[r2SCAN] Hf2GeSiO8 (space group I-4m2, No. 119): bulk modulus = 229 GPa
[r2SCAN] Ta2O5 (space group I-4m2, No. 119): total magnetic moment per atom = 0.0 μB per atom